First-principles data

DyHIBr (R3m, #160) by r²SCAN+rVV10 => in-plane (ab) hole effective mass 0.85 m0, m_h* along c 1.4 m0
RbIn₃Cr₂O₈(OH)₆ (R-3m, #166) by r²SCAN => in-plane (ab) hole effective mass 0.83 m0, m_h* along c 26 m0